Simulation summary

[hybrid DFT (HSE06)] Rb3BAs2 [C2/c], (110) surface, 19.5 Å slab: electron affinity = 1.29 eV
[DFT (r2SCAN)] CdSn4Te5 [I4], (110) surface, 20.9 Å slab: electron affinity = 4.34 eV
[HISS] Al2CS [I-42d], (110) surface, 8.9 Å slab: electron affinity = 3.67 eV
[hybrid DFT (HSE06)] ordered AlP0.6As0.4 [Cm], (010) surface, 7.8 Å slab: electron affinity = 4.13 eV
[optB88-vdW] LiC2HO2 [P-1], (010) surface, 14.1 Å slab: electron affinity = 3.68 eV
[DFT-LDA] Rb2SiH5F [I4mm], (100) surface, 8.6 Å slab: electron affinity = 2.11 eV
[r2SCAN+D3(BJ)-ATM] Ag2InGaTe4 [I-42m], (100) surface, 9.4 Å film: electron affinity = 4.15 eV
[hybrid DFT (HSE06)] BaAs2Te2Se6 [P-1], (110) surface, 13.0 Å slab: electron affinity = 3.75 eV
[HLE17] Mo2STe3 [C2/m], sheet, 4 layers: electron affinity = 4.90 eV
[hybrid DFT (HSE06)] InAl3As4 [P3m1], (11-20) surface, 10.2 Å film: electron affinity = 3.64 eV
[rVV10] AsP [P2_1/m], 2D sheet, 4-layer-thick film: electron affinity = 4.65 eV
[DFT (r2SCAN)] Mg3BN3 [P63/m], (0001) surface, 4.5 Å film: electron affinity = 2.61 eV
[DFT-LDA] Li2TlAsI6, film, in (11-20) orientation,, ca. 11 Å thick, in the ordered crystal's own setting, outermost I sites occupied by Br (remark: doubtful: a label or description may not fit the structure that was computed): electron affinity = 4.65 eV
[TM] zinc dioxide (ZnO2) [Pa-3], (001) surface, 4.9 Å slab: electron affinity = 3.13 eV
[DFT (PBEsol)] GaAlS2Se [Cm], (010) surface, 11.2 Å film: electron affinity = 4.14 eV
[DFT (PBEsol)] Y3Sc2InN6 [Cmmm], (010) surface, 7.1 Å slab: electron affinity = 2.25 eV
[HSE03] Sn2NiF6 [P-3], (10-10) surface, 15.2 Å film: electron affinity = 2.80 eV
[HSE12] Cu2HgGeSe2Te2 [Fmm2], (110) surface, 8.9 Å slab: electron affinity = 4.73 eV
[r2SCAN+D3(BJ)-ATM+SOC] K3BAs2 [C2/c], (110) surface, 12.6 Å slab: electron affinity = 1.35 eV
[r2SCAN+rVV10] RbNbCl6 [R-3m], (11-20) surface, 14.4 Å film: electron affinity = 5.32 eV
[DFT (r2SCAN)] Fr4RbBr5 [Immm], (010) surface, 10.9 Å slab: electron affinity = 1.31 eV
[DFT-LDA] ordered SnS0.2Se0.8 [I4/mmm], (001) surface, 14.8 Å slab: electron affinity = 4.09 eV
[r2SCAN+rVV10] ordered Mg0.2Cd0.8Se0.4Te0.6 [Cm], (010) surface, 4.5 Å slab: electron affinity = 3.40 eV
[DFT (r2SCAN)] RaPo [Fm-3m], (001) surface, 14.6 Å slab: electron affinity = 2.22 eV
[DFT (r2SCAN)] Ag2AlBO4 [I-4], (100) surface, 9.6 Å film: electron affinity = 4.15 eV
[hybrid DFT (HSE06)] NaLi2AgI4 [I-42m], (100) surface, 9.9 Å slab: electron affinity = 3.20 eV
[rVV10] Bi2SSeI2 [Pm], 2D sheet, 1L (remark: doubtful): electron affinity = 4.63 eV
[hybrid DFT (HSE06)] Sr2Au2PAs [P-6m2], (11-20) surface, 4.4 Å film: electron affinity = 2.61 eV
[HISS+SOC] LaScNiP2 [P6_3mc], (10-10) surface, 3.5 Å slab (remark: doubtful: this k-mesh is coarse for a metal): electron affinity = 2.46 eV
[DFT (r2SCAN)] Rb2TeSe2 [Cmc21], (110) surface, 6.3 Å film: electron affinity = 2.11 eV
[optB86b-vdW] ordered Ga0.4Al0.6As0.6Sb0.4 [Imm2], (100) surface, 8.3 Å slab: electron affinity = 4.20 eV
[DFT (r2SCAN)] LiSeAsS [Cm], (010) surface, 5.3 Å film: electron affinity = 3.76 eV